crystal; symmetry; theory; result
Y8Co3CuS4; Cm; r²SCAN; "mean nearest-neighbour (NN) distance of copper for a coordination number of 2 2.499 Å; mean nearest-neighbour (NN) distance of cobalt for a coordination number of 2 2.345 Å"
Cs4CuAg3O4; Fmm2, No. 42; HSE06; mean nearest-neighbour (NN) distance of copper for a coordination number of 2 1.820 Å
CdCuBi4S8; C2/m; r²SCAN; "mean nearest-neighbour (NN) distance of copper for a coordination number of 2 2.273 Å; mean nearest-neighbour (NN) distance of cadmium for a coordination number of 2 2.554 Å"
Cu2AgNi3O6; C2/m; r²SCAN; "mean nearest-neighbour (NN) distance of copper for a coordination number of 2 1.838 Å; mean nearest-neighbour (NN) distance of silver for a coordination number of 2 2.013 Å"
Sc2CuAgO4; C2/m, No. 12; r²SCAN; "mean nearest-neighbour (NN) distance of copper for a coordination number of 2 1.862 Å; mean nearest-neighbour (NN) distance of silver for a coordination number of 2 2.035 Å"